Calculated properties

Compound  Space group  Case  Functional  Result
AlRhCo2  R-3m  on the lattice of IrRhCo2  RPBE  magnetization M 0.77 Bohr magnetons per atom
ordered K0.5Li0.5HSe  #115  -  MACE-MPA-0 (machine-learned potential)  lowest zone-center optical phonon frequency (negative if imaginary) -135.6 cm^-1